Simulation summary

RbBaCl3 (P4/mbm) was studied in DFT-PBEsol, where its electron band mass equals 0.46 mₑ.

tetragonal Zr₃Pd₄Sb₄ (I4̄2m) was studied in HLE16, where its electron band mass equals 0.44 mₑ.

Within PBEsol+D3, monoclinic Ag₂N₂C₂SO (Pm) is found to have an electron band mass of 0.74 mₑ.

Within mBJ, Na5CuO2Te (P4/mmm) (+2.4% shear strain between [100] and [001]) is found to have an electron band mass of 0.84 mₑ.